{"formula": "MgAgCu2", "sg": "I-4m2", "case": "(100) surface, 5.8 Å film", "xc": "MGGAC", "calculated band gap [eV]": 0.00}
{"formula": "SrRh2O6", "sg": "P-31m", "case": "neutral O interstitial, 27-atom cell", "xc": "AM05", "density of states within about 0.4 eV of the Fermi level [states/eV per atom]": 0.696, "spin polarisation near the Fermi level [%]": -1.89, "net spin moment of the cell [μB]": 7.584, "largest spin moment on one atom [μB]": 0.873}
{"formula": "HfSn4S3Se7", "sg": "P3m1", "case": "neutral Se vacancy (site 7 of 7), 45-atom cell, from the pure elements", "xc": "rVV10", "formation energy [eV]": 0.94}
{"formula": "cesium iron fluoride CsFeF4", "sg": "Pbcm", "xc": "r2SCANh", "remark": "not the ground state", "calculated widest gap near the Fermi level [eV]": 2.993, "calculated gap between filled and empty levels [eV]": 2.993, "largest spin moment on one atom [μB]": 4.213}
{"formula": "chalcopyrite copper indium ditelluride", "case": "Co-for-Cu substitution, 1 of 8 replaced", "xc": "r2SCAN+rVV10", "remark": "doubtful", "substitution energy [eV]": 0.88}
{"formula": "intermetallic Zr2Al3", "case": "(110)-oriented film, slab thickness ca. 9 Å, Miller indices {210} in the underlying cubic lattice, Sn substitution at the outermost Al positions", "xc": "HSE06", "calculated band gap [eV]": 0.00}
{"formula": "calcium gold arsenide CaAuAs", "sg": "P-6m2", "case": "(11-20) slab, 10.8 Å thick film", "xc": "r2SCAN", "surface energy [J/m2]": 0.84}
{"formula": "intermetallic Fe6CoPt", "sg": "Pmmm", "case": "Ag-for-Pt substitution, 1 of 4 replaced", "xc": "r2SCAN", "density of states within about 0.4 eV of the Fermi level [states/eV per atom]": 0.497, "spin polarisation near the Fermi level [%]": -46.86, "net spin moment of the cell [μB]": 76.02, "largest spin moment on one atom [μB]": 3.034}
{"formula": "Ti3Pd2", "sg": "P4/mmm", "xc": "r2SCAN+rVV10", "magnetic moment [μB/atom]": 0.25}
{"formula": "K2Na2HgAs2", "sg": "R-3m", "case": "(11-20) surface, 10.6 Å film", "xc": "HISS", "calculated smallest direct gap [eV]": 1.360}
{"formula": "NbS3Se3W2", "sg": "P3m1", "xc": "MS-B86bl", "density of states within about 0.4 eV of the Fermi level [states/eV per atom]": 0.258}
{"formula": "Pb5SSe2Te2", "sg": "C2/m", "xc": "PET-MAD-S 1.6 (machine-learned potential)", "bulk modulus [GPa]": 45}
{"formula": "Pd2CuAs", "sg": "Fm-3m", "case": "Li substituting for Cu, 1 in 8", "xc": "rVV10", "density of states within about 0.4 eV of the Fermi level [states/eV per atom]": 0.455}
{"formula": "Al2AsIn3N4(11-20) surface", "sg": "R3m", "case": "3.5 Å thick film", "xc": "r2SCAN", "ionization potential [eV]": 5.66}
{"formula": "intermetallic Mg3Pd4Al2(0001) surface", "sg": "P-3m1", "case": "8.4 Å thick film", "xc": "r2SCAN", "work function [eV]": 3.27}
{"formula": "intermetallic Au7In3", "sg": "P-3c1", "case": "Hg-for-Au substitution (next to 7 Au and 3 In), 1 of 42 replaced", "xc": "r2SCAN", "density of states within about 0.4 eV of the Fermi level [states/eV per atom]": 0.241}
{"formula": "intermetallic Ir2In5", "case": "(001)-oriented film, approx. thickness 11 Å, La instead of the outermost In", "xc": "PBEsol", "calculated band gap [eV]": 0.00}
{"formula": "intermetallic Au2Cu", "sg": "I4/mmm", "case": "Ni-for-Au substitution, 1 of 18 replaced", "xc": "r2SCAN+rVV10", "substitution energy [eV]": 0.43}
{"formula": "La4N2SSe2", "sg": "C2/m", "case": "(010) surface, 6.0 Å film", "xc": "GAM", "electron affinity [eV]": 3.24}
{"formula": "intermetallic Sc4PtCu2Al(11-20) surface", "sg": "R-3m", "case": "6.9 Å thick film", "xc": "PBEsol", "surface energy [J/m2]": 1.47}
{"formula": "gold bismuth telluride AuBiTe3", "sg": "Cmc21", "xc": "PET-OMAD-S+D3(BJ) (machine-learned potential)", "volume [Å³/atom]": 32.3}
{"formula": "F6Ge2Pb", "sg": "C2/m", "xc": "r2SCAN", "electron effective mass [m_e]": 0.79}
{"formula": "titanium(IV) sulfide", "sg": "I41/amd", "case": "Pd-for-Ti substitution, 1 of 8 replaced", "xc": "r2SCAN", "substitution energy [eV]": 4.17}
{"formula": "face-centered cubic iridium", "case": "Co on a lattice site, 6.25% Co-doped", "xc": "PBEsol", "remark": "doubtful", "net spin moment of the cell [μB]": 1.676, "largest spin moment on one atom [μB]": 1.436}